Calculated properties

Crystal; Symmetry; System; Theory; Remark; Result
trigonal Ag4Ge2Sc3; P31m, #157; neutral Ge vacancy, 27-atom cell; r²SCAN; -; "avg. 1NN radial relaxation around the defect (+ outward, − inward) -0.044 Å; maximum displacement of a host atom from its unrelaxed position 0.289 Å"
trigonal MoS8TiW2; P3m1, #156; Sb substituting for Mo, 1 in 4; rVV10; -; substitutional energy 5.1 eV
rhombohedral Ir2Pd3; R-3m, #166; -; SevenNet-l3i5 (machine-learned potential); -; bulk modulus B 214 GPa
orthorhombic Ca2Pt3RhSi4; C222, #21; Hf substituting for Ca, 1 in 6; mBEEF; doubtful: it includes the strain energy of another functional's geometry; substitutional energy 0.6 eV